We ran r2SCAN+rVV10 with HSE06 band edges on YPO$_{4}$(110) grown on YOF(0001) and found that its valence band step from YOF to YPO$_{4}$ is -0.554 eV and its conduction band step from YOF to YPO$_{4}$ is 0.657 eV.
We ran r2SCAN+rVV10 with HSE06 band edges on Cmcm BaZnOS(011) on F-43m GaAs(111)A, fit 3 and found that its valence band step from GaAs to BaZnOS is -1.51 eV and its conduction band step from GaAs to BaZnOS is 0.565 eV.